When O-deficient site (V_O) with added N close to the a-HfO2/a-SiO2 interface (z = 5.5 Å into amorphous HfO2, with z = 0 at interface 1) is calculated with HISS (remark: one site in one model; the same calculation in HSE06 missed its lab check), the ε(0/-1) − E_VBM, a-HfO2 is 3.08 eV.